DFT results

PrGaO3 (Pnma)
functional: HSE06
density: 7.35 g/cm³
energy above competing phases: 14 meV/atom
experiment: density 7.399 g/cm³ (perovskite, from unit-cell volume)

Ho3Pd3Ga8 (Immm), (011) surface
functional: r2SCAN
surface energy: 1.35 J/m²

La$_{3}$InTe$_{6}$ (Cmc2$_{1}$, No. 36)
functional: r2SCAN+rVV10
shear modulus: 18 GPa
Young's modulus: 46 GPa

Ba7Ir6O19 (C2/m)
functional: r2SCAN
largest atomic moment: 0.28 μB
magnetisation: 0.00 T
lead of parallel spins over the best other order: -7 meV per magnetic atom

SrSiO$_{3}$ (strontium metasilicate) (P$\bar{1}$, No. 2)
functional: DD-RSH-CAM with spin-orbit coupling
calculated band gap: 8.55 eV

MgZnSn2Sb4 (I-4)
functional: TASK
calculated excess of the least direct gap over the band gap in TASK: 0.00 eV

W3NiB3 (Cmcm), (130) surface, no spin
functional: r2SCAN
work function: 4.97 eV

Sc2ZnN (P63/mmc), wavelength: 633, thickness: 10
functional: PBEsol
least plasma energy over polarisations: 2.28 eV
ratio of the second-greatest to the greatest of the three principal plasma energies: 1
width of the clear window above the lowest plasmon: 0.00 eV
reflectance at 633 nm: 38 %
plasmonic quality −ε1/ε2 at 633 nm: 0.01
lightness L*: 67

TmLu$_{2}$Fe$_{9}$ (R$\bar{3}$m, No. 166), (01$\bar{1}$2) facet
functional: r2SCAN
work function: 3.58 eV

ErCdGa (P$\bar{6}$2m, No. 189)
functional: r2SCAN
width of the hyperbolic range of photon energy: 0.00 eV
chroma C*: 3
lightness L*: 79
redness a*: 1
yellowness b*: -3
least plasma energy over polarisations: 1.30 eV

ScInS$_{3}$ (Cmc2$_{1}$, No. 36)
functional: ensemble Monte Carlo (on r2SCAN's valleys corrected by HSE06)
electron mobility along the field by Monte Carlo: 10 cm²/(V s)
mean energy of electrons at 100 kV/cm: 0.048 eV
mean velocity of electrons over their first 50 nm at 100 kV/cm: 0.09 10⁷ cm/s
drift velocity of electrons at 100 kV/cm: 0.09 10⁷ cm/s

Fe$_{15}$GaGe$_{4}$ (R$\bar{3}$m, No. 166)
functional: r2SCAN
energy of formation: -0.02 eV per atom